Simulation summary

Calculations on an Au-for-Ga substitution in beta-gallium(III) oxide (C2/m) (Ga site surrounded by 6 O atoms averaging 2.00 Å away, m_tot(q = 0) = 0 μB, m_tot(q = -1) = 1 μB) with HSE (remark: the host also self-traps holes; such values missed their lab check) yield a FWHM at 0 K of the luminescence from hole capture by a centre of charge -1 of 0.55 eV.
Calculations on Cl abstraction from adsorbed Al(CH₃CH(CH₂)CH₃)3Cl, yielding Al(CH₃CH(CH₂)CH₃)3* + Cl*, on the Al/Cu-terminated (001) face of η2-CuAl (axes b < c < a) with harmonic transition-state theory on RPBE//rev-vdW-DF2 yield a decadic logarithm of the forward rate coefficient in s⁻¹ at 200 °C of 6.9, a decadic logarithm of the forward rate coefficient in s⁻¹ at 300 °C of 8.0 and a decadic logarithm of the forward rate coefficient in s⁻¹ at 400 °C of 8.8.
With r²SCAN, we obtain for an added Ru atom in nickel disilicide (Fm3̄m) (on a Ni site, having kicked out the Ni atom) a net Bader charge of ruthenium of -1.36 e, a μ(Ru) of 0 μ_B, a relaxation volume ΔV_rel of 9.8 Å^3, a d_min(Ru-Si) of 2.41 Å and a d_min(Ru-Ni) of 2.76 Å.
With HSE06 on r2SCAN geometries, we obtain for a Ga atom (bonded to 4 O; to 5 O without the defect; 3.87 Å from the defect) at interstitial H (charge +1; as a hydroxyl; nearest metals Zn at 2.5 Å, In at 2.7 Å, Zn at 2.7 Å, In at 2.8 Å and In at 3.5 Å) in a-In–Ga–Zn–O with cation ratio In:Ga:Zn = 2:1:2 (remark: such values missed their lab check; a learned potential made the glass; includes a lasting rearrangement of the glass; the sign means little, as η is near 1) a NQCC C_Q for Ga-71 of -21.0 MHz.
Calculations on the reaction SiH4* + Br* → SiH3* + HBr* on Si-terminated Mo3Si(110) precovered with 7.4 Br per nm² (1.35 nm² cell) with RPBE//rev-vdW-DF2 (remark: not checked against measurements; the layer rearranges into a higher form than its reference, and a lower one may exist; an adsorbed state may be short-lived) yield an energy of reaction with all species adsorbed separately of 0.60 eV.
Calculations on an O atom (bonded to 1 Ga and 3 Zn; 3.20 Å from the defect) at interstitial H (charge -1; as a hydroxyl; nearest metals Zn at 2.5 Å, Zn at 2.6 Å, Zn at 2.7 Å, Zn at 2.8 Å and Zn at 2.9 Å) in amorphous oxide of Ga and Zn in the atomic ratio 1:5 with r²SCAN (remark: not checked against measurements; a learned potential made the glass; metals trap two of the electrons, and in HSE06 such forms are almost never as stable as charge +1; includes a lasting rearrangement of the glass; without the cell's charged background, about 0.2 eV higher per unit of positive charge; with the core hole its sign may differ) yield an initial-state oxygen 1s core-electron binding energy minus its mean value in the film without defects of 0.82 eV and a defect-induced initial-state shift in the O 1s binding energy of the same atom of 0.70 eV.
Calculations on RuSi (Pm-3m) (in compression along [100], other stresses relaxed) with r²SCAN (remark: past the first instability in r2SCAN) yield a true compressive stress at 12% compression of 83.5 GPa, a true compressive stress at 14% compression of 99.7 GPa, a true compressive stress at 16% compression of 103.6 GPa, a true compressive stress at 17% compression of 102.0 GPa and a true compressive stress at 18% compression of 97.4 GPa.
Calculations on CF₂ adsorbate on the W-terminated face of bare WC(0001) (undissociated, 1.14 molecules/nm²) with vdW-DF2 (remark: the same calculation in r2SCAN+rVV10 missed its lab check; at best metastable, as a reacted form is lower in r2SCAN+rVV10) yield an E_ads (negative for stable adsorption) of -2.20 eV.
Calculations on an H atom (neighbours In at 1.85 Å (which has 5 O), In at 1.97 Å (5 O); nearest O at 2.46 and 2.50 Å) at an O vacancy with one H 3.7 Å away (charge -1; as H on metal; the missing O was bonded to 4 In; the metals nearest to the vacant site are Ga at 1.7 Å, In at 1.7 Å, In at 1.8 Å, In at 3.2 Å and Zn at 3.6 Å) in amorphous In-Ga-Zn oxide (In:Ga:Zn = 4:1:1) with LAK on r2SCAN geometries (remark: such values missed their lab check, which had only other elements; a learned potential made the glass; it may ionize in a larger cell; metals trap two of the electrons, and in HSE06 such forms are almost never as stable as charge +1) yield a ²H C_Q of 0.063 MHz and an asymmetry parameter of the nuclear quadrupole interaction of 0.05.
Calculations on the reaction Ir(EtCp)(CO)2* → Ir(cyclo[C(CHCH3)CHCHCHCH])(CO)2* + H* on Ir(111) precovered with 5.6 NH per nm² (slab cell with a surface area of 1.61 nm²) with harmonic transition-state theory on rev-vdW-DF2 (remark: this method missed its lab check on clean surfaces' barriers; the layer rearranges into a higher form than its reference, and a lower one may exist; an adsorbate's ring lies on the surface, and has nearly left its metal; the layer has a lower arrangement that the search missed; the search may have missed a lower arrangement of the layer; may be too fast, as any rise to the separated fragments isn't counted) yield a decadic logarithm of the forward rate coefficient in s⁻¹ at 200 °C of 6.9, a decadic logarithm of the forward rate coefficient in s⁻¹ at 300 °C of 7.9 and a decadic logarithm of the forward rate coefficient in s⁻¹ at 400 °C of 8.7.
Calculations on a Hf atom (bonded to 6 O at 2.03 to 2.27 Å; 2.2 Å from the defect's centre; 3.2 Å into the amorphous HfO2 from the SiO2/HfO2 interface nearest the channel's upper face) at an O vacancy (charge +2; 2.9 Å into the amorphous HfO2 from the SiO2/HfO2 interface nearest the channel's upper face) in a stack of film of HfO₂ on SiO₂-covered Si(110) with HSE06 ΔSCF (remark: atoms' shifts narrowly missed their lab check; one small model of the interface; atoms move off their sites; the defect has rebonded away from its first site; without the defect, a final state kept from drawing electrons into an empty level; a final state kept from drawing electrons into an empty level; the frozen core made Hf's shifts 21% too large in test molecules) yield a defect-induced shift in the Hf 4f binding energy of the same atom of 0.73 eV.
With HSE06-D3(BJ)//r2SCAN+rVV10, we obtain for the etch step *ZnBr + *O + HBr(g) → *ZnBr-Br + *O-H, where Br is shared with Zn (HBr splitting its H-Br bond; once the site has reacted with 1 HBr) on bare WZ ZnO (101̄0) surface (A_cell = 1.34 nm²) (remark: not checked against measurements) a reaction energy ΔEr (product relative to isolated reactants) of -2.30 eV.
Calculations on the vapor-phase conversion of In(CH₃)₃ to In(N(CH₃)₂)(CH₃)₂ by protonolysis with HN(CH₃)₂ (byproduct CH₄) with ωB97X-D3(BJ) yield an In-N distance (new bond, first product) of 2.02 Å, a Mayer bond index for the In-N bond formed in the first product of 0.99, a first product's Hirshfeld charge on indium of 0.60 e, a length of the new hydrogen–carbon bond in the second reaction product of 1.10 Å and a Mayer bond order of the new H-C bond in the second product of 1.00.
Calculations on Si/1H-WSe₂ (one Si atom, pristine free-standing monolayer) (as landed) with rev-vdW-DF2 on r2SCAN+rVV10 geometries yield a total spin magnetic moment of 2 μ_B.
With HSE, we obtain for Y on Al's site next to a vacancy of Al in wurtzite AlN (P63mc) (charge 0, spin 3/2, about Cs symmetry, nucleus: Al with 4 N at 1.87 to 1.89 Å, 1.89 Å from the atom with the most spin, mean of 2 alike) (remark: the isotropic part lacks core polarization) a smallest-magnitude principal component of A(²⁷Al) of -7.46 MHz, a ²⁷Al principal hyperfine constant Aii (middle in magnitude) of -8.57 MHz and a principal ²⁷Al hyperfine coupling of largest magnitude of -8.82 MHz.
Calculations on the band of the antisymmetric deformation of GeH3 bonded to Ge (2 modes per cell) at the reacting site after the step GeH4(g) + Cl* → GeH3* + HCl(g) (at a surface Ge atom next to Si) on Si(001)-(2×1):Cl surface (2.4 nm² per periodic cell) with rev-vdW-DF2 (remark: not checked against measurements; the product may have lower forms) yield an IR intensity per cell from the dynamic dipole normal to the surface of 0.4 km/mol.
Calculations on a W-for-Hf substitution in ordered Hf₀.₅Zr₀.₅O₂ (Pc) (polar orthorhombic phase, Hf and Zr in alternate (001) planes, charge -2, spin 1, about C1 symmetry, nucleus: Hf with 7 O at 2.06 to 2.24 Å, 3.29 Å from the atom with the most spin) with HSE (remark: hardly checked against measurements for such a metal; this charge is never the stable one; the isotropic part lacks core polarization) yield an isotropic component of the ¹⁷⁷Hf hyperfine tensor of 3.00 MHz and a ¹⁷⁷Hf dipolar HFC A_dip (A∥ = A_iso + 2A_dip) of 0.34 MHz.
With RPBE on r2SCAN+rVV10 geometries, we obtain for a zero-bias junction of w-ZnO(0001) with Hf-terminated HfN(111) on both sides (single-domain film of 8 cation layers, rocksalt HfN strained to the film lattice) (remark: not checked against measurements; an interface reacted; sensitive to the k-mesh; a band edge is near the Fermi level in r2SCAN+rVV10, so carriers may spill into the film) an out-of-plane E-field in the film (negative if depolarizing) of -1.0 MV/cm.
Calculations on Ca on Hf's site next to a vacancy of O in monoclinic HfO2 (P21/c) (on the O site with 3 Hf neighbours at a mean 2.08 Å, net spin 0 μB at charge +2 and 1 μB at charge +1, in a metastable form at charge +1) with HSE (remark: one charge is never the lowest (negative U)) yield a (2+/1+) level relative to the valence band maximum of 3.91 eV and a (2+/1+) level's depth below the conduction band minimum of 1.81 eV.
With HSE, we obtain for substitutional N on an O site near the amorphous SiO₂/amorphous InGaZnO₄ interface (z = 1.3 Å into a-InGaZnO₄ (z = 0 at interface 1), bonding neighbors: 1 Ga, 2 In) (remark: one site in one model) a net spin polarization N↑ − N↓ in charge state -1 of 0.00 μ_B, a d_min of the N atom (bond to Ga, q = -1) of 1.874 Å and an IAO charge on the nitrogen atom (q = -1) of -1.08 e.
Calculations on a Ge–Cl defect pair (Ge_Al–Cl_O) in corundum (aluminum oxide) (charge +1, spin 1/2, about C1 symmetry, nucleus: Al with 5 O at 1.77 to 2.02 Å and 1 Cl at 2.12 Å, 4.07 Å from the atom with the most spin) with r2SCAN on HSE06 geometries (remark: this charge is never the stable one; the isotropic part lacks core polarization) yield a ²⁷Al isotropic hyperfine coupling constant of 5.24 MHz and an axial part b of the aluminum-27 hyperfine interaction (A∥ = A_iso + 2b) of 0.57 MHz.
Calculations on the O atom (of those within 4 Å) whose 1s level changes most at an O vacancy (charge +2) in amorphous InGaZnO₄ with a low mass density of 4.75 g cm⁻³ with r2SCAN with half a core hole (remark: such values missed their lab check; a learned potential made the glass; some sites aren't minima in HSE06; some sites include a lasting rearrangement of the glass) yield a SD (1σ) of the shift in O K-edge XANES centroid energy over 36 sites of 0.26 eV, an O K-edge absorption centroid shift relative to the same atom without the defect, averaged over the 3 sites coordinated by 2 Ga and 1 Zn of -0.04 eV, an O K-edge absorption centroid shift relative to the same atom without the defect, averaged over the 5 sites coordinated by 2 In and 1 Ga of -0.03 eV, an O K-edge absorption centroid shift relative to the same atom without the defect, averaged over the 3 sites coordinated by 3 In and 1 Zn of -0.32 eV, an O K-edge absorption centroid shift relative to the same atom without the defect, averaged over the 6 sites coordinated by 1 In and 2 Ga of -0.21 eV and a shift of the O K-edge absorption centroid relative to the same atom without the defect, mean over the 5 sites bonded to 1 In, 1 Ga and 1 Zn of -0.09 eV.
With CCSD(T)//ωB97X-D3(BJ), we obtain for the gas-phase dissociative electron attachment e⁻ + SbH(iPr)2 → Sb(iPr)2 + H⁻ (remark: not checked against measurements) an Eth (thermochemical, 0 K) of 2.10 eV.
Calculations on the reaction Cu(Me-amd)* → Cu* + Me-amd* on Al-terminated θ-CuAl2(001) precovered with 2.7 CH3CH(CH2)CH3 per nm² (1.46 nm² cell, Me-amd: N,N'-dimethylacetamidinate) with RPBE//rev-vdW-DF2 (remark: the surface itself rearranges; the saddle has no imaginary mode on a rigid slab; the search may have missed a lower arrangement of the layer) yield a reaction barrier measured from the adsorbed reactant of 0.35 eV.